Calculated properties

When CaF2-type NiSi2 (+1.5% [001] uniaxial strain) is calculated with rSCAN, the density of states within about 0.2 eV of the Fermi level is 0.271 states/eV per atom and the mean Fermi velocity is 7.177 10⁵ m/s. We ran PBE on MgLa2O4 (I4/mmm) (+0.8% [110] uniaxial strain) (remark: doubtful) and found that its hole mass (harmonic mean over directions) is 1.799 m_e.